DFT results

AgSbSe2 (Fd-3m); r2SCAN+rVV10; calculated E_gap: 0.3 eV; vs measured: AgSbSe2 (Fm-3m): band gap 0.58 eV (298 K)
tetragonal NaAg4F5 (I4/m); r2SCAN; atomic volume: 14 Å^3/atom
Sc2ZrAg (P4/mmm); the RPA on formation and cohesion (on PBEsol's orbitals) (remark: from hcp Zr); RPA-calculated E_form: -0.14 eV/atom
cubic Rb3SbS4 (I-43m); r2SCAN; formation energy: -1.1 eV/atom
TlTaXeCl6 (F-43m); HSE06; calculated E_gap: 3.5 eV
tetragonal KNiSn (P4/nmm); r2SCAN; magnetic moment: 0.0 μB/atom
monoclinic BaTe2O7 (C2/c); r2SCAN; magnetic moment: 0.0 μB/atom
CoAsO4 (Cmmm); r2SCAN+U; atomic volume: 9 Å^3/atom
cubic Ti3MnN (Pm-3m); r2SCAN; site magnetic moment (max.): 3.74 Bohr magnetons; saturation magnetisation μ_0M_s: 0.42 T; magnitude of the spin polarization at the Fermi level: 37 %; min(E_non-FM) − EFM: 80 meV per magnetic atom
Be2BPN4 (Pc); HSE06; calculated E_gap: 6.6 eV
orthorhombic Ba2CeO4 (Imma); r2SCAN; magnetic moment: 0.0 μB/atom
cubic Rb2HfIrO6 (Fm-3m); r2SCAN; formation energy: -2.0 eV/atom
triclinic Tl2Cr3F9 (P1); r2SCAN+U; formation energy: -2.6 eV/atom
perovskite ScCrO3; r2SCAN+rVV10; formation energy: -3.2 eV/atom
tetragonal Ti2O(PO4)2 (I4/mmm); r2SCAN; magnetic moment: 0.0 μB/atom
Tm4BeS7 (P63); HSE06; mass density: 5.51 g/cc; formation energy ΔEcp relative to the most competing phases: 79 meV/atom